Simulation summary

Crystal  Space group  Case  Functional  Remark  γ_surf [J/m^2]
NbPd2 (100) surface  I4/mmm  8.4 Å thin film  HSE06 hybrid DFT  doubtful: it includes the strain energy of another functional's geometry  2.46
Nb3V3Pt2 (10-10) surface  R32  6.1 Å thin film  r2SCAN meta-GGA  -  2.72
HfPd2Au (110) surface  P4/mmm  4.8 Å thin film  GGA-PBEsol  -  1.44
LaNiAu2  Cmcm  (010) surface, 14.6 Å film  vdW-DF3-opt2  doubtful: it includes the strain energy of another functional's geometry  1.26
Fe3CoNi6  P21/m  (010) surface, 6.0 Å film  PET-OMat-S (machine-learned potential)  -  2.08
Rb5ClI4  Immm  (010) surface, 10.8 Å film  WC  doubtful: it includes the strain energy of another functional's geometry  0.11
orthorhombic nickel diselenide (100) surface  -  7.3 Å thin film  MS-PBEl  doubtful: it includes the strain energy of another functional's geometry  0.67
ordered In0.8Ga0.2P (100) surface  I-4m2  6.1 Å thin film  r2SCAN+D3(BJ)  -  0.93
TaAsO5 (100) surface  P4/n  16.6 Å thin film  r2SCAN+D3(BJ)  -  1.44
orthorhombic SrCuO2 (100) surface  -  3.6 Å thin film  HISS  doubtful: it includes the strain energy of another functional's geometry  0.80
B2 PtAl  Pm-3m  (110) surface, 4.3 Å film  GGA-PBEsol  -  1.35
CsZnBr3  C2/m  (001) surface, 17.4 Å film  DFT-LDA  -  0.14
K3BP2 (110) surface  C2/c  6.2 Å thin film  HSE06 hybrid DFT  -  0.24
Sr2CuP2O8 (001) surface  C2/m  12.6 Å thin film  HSE06 hybrid DFT  not the ground state  0.38
Ti6Co7  R-3m  (10-11) surface, 8.1 Å film  r2SCAN meta-GGA  doubtful  2.53
Zr2N2O (010) surface  C2/m  8.5 Å thin film  r2SCAN+D3(BJ)-ATM  -  1.43